CdS, (110)-cut slab, approximately 10 Å thick; LAK; E_vac − E_CBM: 4.09 eV
CGeSi2 (No. 156), neutral antisite C on the Si sublattice (3-fold site), 36-site supercell; r²SCAN+D3(BJ); mean density of states in a window of roughly ±0.4 eV centred on EF: 0.247 states/eV per atom